formula & space group & method & remark & E − E_fluorite [meV/atom] \\
\hline
monoclinic ZrO2 & P21/c & r2SCAN & - & -56.16 \\
tetragonal CeO2 & I4_1/amd, tetragonal & CHGNet 0.3.0 (machine-learned potential) & - & 107.3 \\
m-HfO2 & - & PBEsol & doubtful: it includes the strain energy of another functional's geometry & -69.53 \\